r2SCAN predicts that arsenic on an indium site at an antiphase domain boundary lying on (110) in InP (space group F-43m) (after shear displacement parallel to the boundary plane, starting from the ideal structure, defect charge q = 0) has a Bader charge on As at the site closest to the fault plane of 0.08 e, a shortest interatomic distance from As at the site adjacent to the fault plane (closest site) of 2.416 Å, a Q_Bader(As), far from the fault of 0.41 e, a dNN(As) far from the fault of 2.521 Å and a defect relaxation volume away from the fault, in the bulk-like region of 0.3 Å^3.
r2SCAN molecular dynamics predicts that the recoil ejection of O from the surface of W(110), with half a layer of O in threefold hollows (2×1) (single trajectory, topmost O bonded to 3 W atoms of the slab and given 7.778 eV of kinetic energy along the outward normal, 1.13 nm² supercell, T = 0 K) has a pull-back force on O at 5.77 fs of 5.32 eV/Å, a pull-back force on O at 12.93 fs of 5.14 eV/Å, a pull-back force on O at 23.18 fs of 1.85 eV/Å, a pull-back force on O at 34.59 fs of 1.07 eV/Å and a pull-back force on O at 51.92 fs of 0.45 eV/Å.
optB88-vdW//rev-vdW-DF2 predicts that CH3O adsorbed on Rh(111) (remark: the same calculation in rev-vdW-DF2 missed its lab check) has an E_form (ref. CH4(g), H2O(g), H2(g)) of 0.76 eV.
a collision-limit estimate on r2SCAN-D4//PBE0-D3(BJ) with Lindemann falloff gives the gas-phase reaction PtCl2(CO)2 → PtCl2(CO) + CO (remark: not checked against measurements) an upper bound on the rate constant as log10(k/s⁻¹), 300 °C, 100 Pa N2 of -0.8.